{"formula": "Al2TaNbO8", "sg": "P2", "xc": "MACE-MPA-0+D3(BJ) (machine-learned potential)", "formation energy from the elements [eV per atom]": -3.0}
{"formula": "CrFe2ZnO6", "sg": "R3", "xc": "TM", "near-Fermi-level density of states (DOS, window half-width ≈ 0.2 eV) [states/eV per atom]": 0.433, "spin polarization near the Fermi level [%]": -99.15, "maximum spin magnetic moment on a single atom [μ_B]": 3.795}
{"formula": "Ga3Ta5", "sg": "I4/mcm", "case": "+0.8% (110) biaxial strain", "xc": "PET-MAD-S 1.6 (machine-learned potential)", "atomic volume [A^3/atom]": 17}
{"formula": "SnVO4", "sg": "I4_1md", "case": "two-up, two-down spin sequence", "xc": "optPBE-vdW", "near-Fermi-level density of states (DOS, window half-width ≈ 0.4 eV) [states/eV per atom]": 0.376, "maximum spin magnetic moment on a single atom [μ_B]": 0.921, "E − E(FM start) [meV per V atom]": 32.42}
{"formula": "Ag3Pt2Y3", "sg": "P-62m", "xc": "HSE06", "near-Fermi-level density of states (DOS, window half-width ≈ 0.2 eV) [states/eV per atom]": 0.543}
{"formula": "CrMo2NbN2", "sg": "P4mm", "case": "+1% (001) biaxial strain", "xc": "PBEsol", "near-Fermi-level density of states (DOS, window half-width ≈ 0.2 eV) [states/eV per atom]": 0.404, "spin polarization near the Fermi level [%]": 7.95, "maximum spin magnetic moment on a single atom [μ_B]": 2.074, "magnetocrystalline anisotropy energy (positive for an easy axis) [meV atom⁻¹]": 0.040, "uniaxial magnetocrystalline anisotropy constant Ku (positive for easy axis) [MJ/m³]": 0.551, "orbital magnetic moment μL of the most magnetic species [μ_B]": -0.044}
{"formula": "GaCu6", "sg": "R-3m", "case": "fixed Cu6Pb cell", "xc": "PBEsol", "computed VBM–CBM gap [eV]": 0.0}
{"formula": "strontium copper tungstate", "sg": "C2/m", "xc": "PBEsol", "magnetization M [μB per atom]": 0.1}
{"formula": "Al5NiCoRu3", "sg": "P4mm", "case": "at 12 gigapascals", "xc": "r2SCAN", "volume change [%]": -5.144}
{"formula": "ordered Ti4Si0.5Ge0.5C2S", "sg": "Imm2", "case": "at 4 gigapascals", "xc": "vdW-DF3-opt2", "near-Fermi-level density of states (DOS, window half-width ≈ 0.4 eV) [states/eV per atom]": 0.365}
{"formula": "GaBi3S3Te3", "sg": "Pm", "case": "-1.2% (001) biaxial strain", "xc": "HSE06", "computed VBM–CBM gap [eV]": 1.1}
{"formula": "BaIr2Tl5", "sg": "Immm", "case": "at 3 GPa", "xc": "vdW-DF2", "near-Fermi-level density of states (DOS, window half-width ≈ 0.2 eV) [states/eV per atom]": 0.461}